Computed values

Formula	Space group	Functional	Result
Zr5Cd3	P4/mmm	r2SCAN	mean Bader charge (Zr) 0.59 e; mean Bader charge (Cd) -0.90 e
YTaFe	#129	r2SCAN	unscreened plasma energy of free electrons 3.60 eV; least unscreened plasma energy over polarisations 1.93 eV; lowest plasmon 14.97 eV; sunlight absorbed by an opaque piece 46 %; daylight through a 10 nm film 22 %; width of hyperbolic range 0.02 eV